First-principles data

NbMoN2 (P-3m1, #164) | DFT-PBEsol | D_calc 8.860 g/cm3 | mean distance to the closest neighbouring atom 2.176 angstrom | cell parameter a 2.867 angstrom | c lattice constant 5.712 angstrom | avg. NN distance at the Nb site (6 neighbors) 2.206 angstrom
Ba2ZrTiO6 (P4/mmm, #123), (001) biaxial strain, ε∥ = +1.5%, ε⊥ = 0 | DFT-PBE | strain energy Es 6.711 meV/atom | avg. in-plane stress (+ = tension) 5.211 GPa
ordered GaP0.25As0.75 (Pmm2, #25) | MACE-MPA-0 (machine-learned potential) | volume per atom 22.9 Å^3/atom
BaMgC2O6 (R-3m), +2.25% biaxial strain in the (10-10) plane, other dimensions held | HSE06@PBE | computed E_gap 6.16 eV
ordered WS1.25Se0.75 (Pm, #6), Pm configuration, 25% heteroatomic pairs | GFN1-xTB (tight binding) | computed minimum direct band gap 1.779 eV
Mg2MnO4 (Pbam, #55) | PBE+U | cell parameter a 5.131 angstrom | lattice constant b 9.078 angstrom | c lattice constant 2.932 angstrom
PbO, sheet | DFT-HSE06 | EA 1.73 eV
CuGe2Zn3O6 (P4mm), at 6 GPa | rev-vdW-DF2 (remark: doubtful) | near-Fermi-level density of states (DOS, window half-width ≈ 0.4 eV) 0.152 states/eV per atom